crystal & case & method & remark & N binding energy at fixed charge state q = +2 (free-atom reference, positive = bound) [eV] & E_bind(N) (isolated-atom reference, exothermic positive, E_F at midgap of ZnO) [eV] \\
\hline
(V_O + N) complex near the interface of an amorphous Al2O3 layer on ZnO(11-20) & z = 0.5 Å into amorphous Al2O3, with z = 0 at interface 1 & DFT-HSE06 & one site in one model; a lower structure may be missing; includes a wider rearrangement of the stack; not checked against measurements & 1.56 & 1.93 \\